DFT results

atomic F adsorbed on α-cristobalite SiO2(101) with 4.9 NH2 per nm² (coverage 0.61 per nm², reacted: HF (with H from the surface, unbound)) was studied in RPBE-D3//r²SCAN+rVV10 (remark: not checked against measurements; the surface is metastable, as it has a lower form; other products may be lower), where its energy of reactive adsorption from the gas phase, negative for exothermic adsorption equals -1.78 eV.
Within RPBE-D3//r²SCAN+rVV10, dimethylaluminium chloride on Si(111) terminated by one F per top-layer Si atom (coverage 0.87 per nm², reacted: AlC2H6FCl (with F from the surface, on Si)) (remark: not checked against measurements; an idealized termination; counts from the monomer, though the vapour can be largely dimers; other products may be lower) is found to have an energy of reactive adsorption from the gas phase, negative for exothermic adsorption of -0.44 eV.
SiMe3Cl adsorbed on amorphous Al2O3 with 7.2 OH per nm² (coverage 0.90 per nm², reacted: split into SiC3H9 (on O) and Cl (unbound), 1 Si-Cl bond opened) was studied in rev-vdW-DF2//r²SCAN+rVV10 (remark: not checked against measurements; one small patch, and a learned potential made the glass; the surface is metastable, as it has a lower form; other products may be lower), where its energy of reactive adsorption from the gas phase, negative for exothermic adsorption equals -1.33 eV.
HF adsorbed on fluorinated monoclinic HfO2(001), with 7.6 bridging F per nm² (coverage 0.95 per nm², reacted: split into F (on Hf) and H (on O), 1 F-H bond opened) was studied in HSE06-D3//r²SCAN+rVV10 (remark: not checked against measurements; one of several forms of this termination; the surface is metastable, as it has a lower form), where its energy of reactive adsorption from the gas phase, negative for exothermic adsorption equals -1.54 eV.
Within vdW-DF2, MeSO3H adsorbed on Mo(110), with half a layer of O in threefold hollows (2×1) (coverage 0.89 per nm², reacted: split into CH3SO3 (on Mo) and H (on O), 1 O-H bond opened) (remark: not checked against measurements; other products may be lower) is found to have an energy of reactive adsorption from the gas phase, negative for exothermic adsorption of -1.44 eV.
SiMe3(NHSiMe3) adsorbed on bare θ-TaN(0001), ending in Ta (coverage 1.12 per nm², reacted: split into Si2C5H16N (on Ta), CH2 (on Ta) and H (on Ta), 1 Si-C and 1 C-H bonds opened) was studied in rev-vdW-DF2 (remark: the same calculation in r2SCAN+rVV10 missed its lab check; the surface is metastable, as it has a lower form; other products may be lower), where its energy of reactive adsorption from the gas phase, negative for exothermic adsorption equals -4.31 eV.
Within r²SCAN+rVV10, CF3 adsorbed on bare W(110) (coverage 0.88 per nm², reacted: split into CF (on W) and 2 × F (on W), 2 C-F bonds opened) (remark: this method missed its lab check; other products may be lower) is found to have an energy of reactive adsorption from the gas phase, negative for exothermic adsorption of -6.33 eV.
the F2/Ge(100) adsorption system, bare p(2×2) substrate with buckled dimers (coverage 0.78 per nm², reacted: split into 2 × F (on Ge), 1 F-F bond opened) was studied in rev-vdW-DF2//r²SCAN+rVV10 (remark: the same calculation in r2SCAN+rVV10 missed its lab check), where its energy of reactive adsorption from the gas phase, negative for exothermic adsorption equals -7.08 eV.